First-principles data

CaLaTi2O6 [Fm-3m, no. 225], constrained to the CaLaRu2O6 lattice / GGA-PBE / average distance from each atom to its closest neighbor 2.138 Å / average Ti-site bond length (6 nearest neighbors) 1.975 Å